Simulation summary

When the reaction O-GaEt2* + H → O-GaEt(CH2CH2)* + H2 (hydrogen abstraction by a radical; following O-H* + GaEt3 → O-GaEt2* + C2H6; the grafted Ga is bonded to one O and one OH of the surface) on (101)-oriented alpha-cristobalite SiO2 with a silanol number of 4.9 OH/nm2 (all single silanols) (1.63 nm² cell) is calculated with r2SCAN+rVV10 (remark: charges from the smooth valence density), the q_Bader(reacting C) at the TS is -0.07 e. We ran r2SCAN+rVV10 on the etch step CH3F(g) → CH3 (on 2 Ni) + F (on 2 Ni) (CH3F breaking its C-F bond) on clean Ni(100) surface (0.96 nm² cell) and found that its Bader charge of the reacting C at the TS is 0.08 e and its Bader charge of the reacting F at the TS is -0.66 e.